Calculated properties

Formula & Symmetry & Theory & Formation enthalpy [eV/atom] \\
\hline
Ag2SiTe3 & Cc & MACE-MPA-0 (machine-learned potential) & -0.10 \\